DFT results

crystal; space group; system; functional; result
Ca1 Cu2 Ge2 Sc1 (11-20); #164; 8.4 Å thick film; MACE-MPA-0 (machine-learned potential); surface energy 1.11 J/m2
Ga3 Y1; #221; -; r2SCAN; volume 19.1 Å³/atom